Calculated properties

| formula | symmetry | system | functional | remark | result |
|---|---|---|---|---|---|
| TiGeO4 | C2/m, No. 12 | (110)-oriented surface, 10.5 Å slab | HISS | - | calculated band gap 5.3 eV |
| ScZrP2 | P4/mmm, No. 123 | (110)-oriented surface, 5.2 Å slab | r²SCAN | doubtful | work function 3.7 eV |
| LiCa4B3N6 | Im-3m, No. 229 | antimony incorporated on the calcium sublattice, dopant: Sb, 25% | HSE06 | - | calculated widest gap near the Fermi level 2.579 eV; calculated gap between filled and empty levels 0.000 eV |
| In2Al4P5As | P3m1 | - | LC-ωPBE | - | calculated widest gap near the Fermi level 6.808 eV; calculated gap between filled and empty levels 6.808 eV |
| ordered Rb0.5K0.5Ba2BiO5 | C2/m, No. 12 | - | PBEsol | - | transverse speed of sound in a polycrystal 2.120 km/s; elastic Debye temperature 267.2 K |
| Cr2ZnC | R-3m, No. 166 | - | PBEsol | - | density of states within about 0.2 eV of the Fermi level 0.965 states/eV per atom; mean Fermi velocity 2.449 10⁵ m/s |
| Al4Zr2C5 | C2/m, No. 12 | bromine incorporated on the carbon sublattice (next to 6 Zr), substitution level 1/15 | r²SCAN | - | density of states within about 0.4 eV of the Fermi level 0.163 states/eV per atom |
| CdGa13N4P10 | C2 | - | PBEsol | - | calculated gap between filled and empty levels 0.000 eV |
| Y3NbRu4 | P4/mmm, No. 123 | - | GAM | - | density of states within about 0.4 eV of the Fermi level 0.617 states/eV per atom |
| MgY2HfO6 | R3, No. 146 | neutral yttrium vacancy defect (site 2 of 2), calculated in a cell of 40 atoms | PBEsol | - | calculated widest gap near the Fermi level 4.481 eV; calculated gap between filled and empty levels 0.027 eV |
| SrCa2Zn2 | - | (100) film, about 9 Å thick (on the ordered crystal's own axes), with Li for the outermost Ca | PBEsol | - | density of states within about 0.2 eV of the Fermi level 0.747 states/eV per atom |
| V5Ir | Cmmm, No. 65 | - | PBEsol | - | bulk modulus 238 GPa |